Computed values

GeSi3 (P3m1) by hybrid DFT (HSE06) -> calculated direct gap Eg,dir 1.384 eV
RuIn3 (P42/mnm), ε_[110] = +2.4%, uniaxial by hybrid DFT (HSE06) -> calculated direct gap Eg,dir 0.994 eV
CsLuSe2 (P63/mmc), on the lattice of CsLuS2 by WC -> calculated direct gap Eg,dir 2.284 eV
AlB2N3 (Imm2), under an applied pressure of 10 GPa by DFT-LDA -> calculated direct gap Eg,dir 3.216 eV